Task: estimate the SCAN0 result for Cl3 F1 P1 Rb1 (P1, triclinic).
Answer: calculated energy band gap 5.69 eV

Task: estimate the vdW-DF3-opt1 result for Hf2SSeTe2 (Imm2).
Answer: calculated energy band gap 0.00 eV